Calculated properties

Task: estimate the PBEsol result for intermetallic WTaRuNi (Pmmm, #47).
Answer: calculated energy gap 0.00 eV

Q: What does optB86b-vdW give for Cd2Mg2ZnSe5 (R3m) (remark: doubtful: it includes the strain energy of another functional's geometry)?
A: The E<sub>f</sub> is -0.85 eV atom⁻¹.

Q: What does LDA (VWN) give for intermetallic PrAuPb (P6<sub>3</sub>mc, #186)?
A: The mean density of states in a window of roughly ±0.2 eV centred on E<sub>F</sub> is 4.333 states/eV per atom, the spin polarisation of the electronic states near the Fermi level is 96.04 % and the largest local magnetic moment (spin contribution) is 2.106 μ_B.

Task: estimate the LDA result for SrAl2Te4 (Cccm) (remark: doubtful).
Answer: hole eff. mass (directional harmonic avg.) 0.512 m_e

Task: estimate the HSE06 result for As2 Ga4 In1 P3 (I-4m2, #119).
Answer: calculated energy gap 1.64 eV

Task: estimate the HISS result for intermetallic Ti<sub>3</sub>Au (I4/mmm, #139) (fixed Ti<sub>3</sub>Cu cell) (remark: doubtful).
Answer: average Fermi velocity 2.665 10⁵ m/s

Q: What does MACE-MPA-0+D3(BJ) (machine-learned potential) give for pseudocubic Si<sub>3</sub>P<sub>4</sub> (P-43m, #215) ((110)-plane biaxial strain: -0.75%)?
A: The strain energy E<sub>s</sub> is 1.086 meV per atom and the mean in-plane normal stress in the tension-positive convention is -1.294 GPa.

Task: estimate the HSE06 result for SrPtAuIn (R3m).
Answer: mean density of states in a window of roughly ±0.2 eV centred on E<sub>F</sub> 0.374 states/eV per atom and average Fermi velocity 8.596 10⁵ m/s

Q: What does vdW-DF3-opt1 give for ZrTe (P4/nmm) (-2.4% biaxial strain in the (001) plane) (remark: without LO-TO splitting)?
A: The highest phonon wavenumber at q = 0 (without LO–TO splitting) is 200 cm⁻¹.

Task: estimate the LDA result for PdAg3 (P63/mmc).
Answer: mean density of states in a window of roughly ±0.2 eV centred on E<sub>F</sub> 0.272 states/eV per atom and energy relative to the Pm-3m phase 7.06 meV per atom

Task: estimate the LDA result for Pt2 S4 Se4 Sn1 W1 (C2/m, #12) (remark: doubtful: it includes the strain energy of another functional's geometry).
Answer: energy of mixing ΔE<sub>mix</sub> (reference states: SnPtS<sub>2</sub>Se<sub>2</sub> and WPtS<sub>2</sub>Se<sub>2</sub>, both in space group P-3m1) -20.21 meV per atom

Task: estimate the HISS+SOC result for SnSi<sub>3</sub> (tin silicide) (P3m1, #156) (remark: doubtful).
Answer: calculated energy gap 0.22 eV